compound, symmetry, case, theory, calculated band gap [eV]
V3Th2KO12, C2/c, -, hybrid DFT (HSE06), 4.63
PtTh2C2, I4/mmm, -, DFT (PBE), 0.00
GeBrCl, Pc, -, optB86b-vdW, 2.24
NaGeP, R3m, -, hybrid DFT (HSE06), 0.99
Ga4P3SCl, Pmn21, -, HSE06 with spin-orbit coupling, 2.55
CoRhB2O6, R-3, start: HSE06, GW (G0W0 from HSE06), 3.54
AlBr2F, Cmc21, -, hybrid DFT (HSE06), 5.52
ordered AcBr2.5Cl0.5, Amm2, -, DD-r²SCANH with spin-orbit coupling, 5.51